Simulation summary

[GGA-PBE] CoRuMo2Ta4 [R-3m], +2% biaxial strain in the (0001) plane: DOS within ~0.2 eV of EF = 0.463 states/eV per atom, spin polarization near the Fermi level = 45.86 %, highest spin magnetic moment among all atomic sites = 1.117 Bohr magnetons